Simulation summary

[r²SCAN] alpha-aluminum oxide, Fe replacing Al, neutral, 5 unpaired electrons: smallest eigenvalue of the on-site force-constant matrix of Fe = 17.7 eV/Å², intermediate principal on-site spring constant k_mid of iron = 22.8 eV/Å², maximum principal value of the onsite force-constant tensor Φii of the iron atom = 22.8 eV/Å²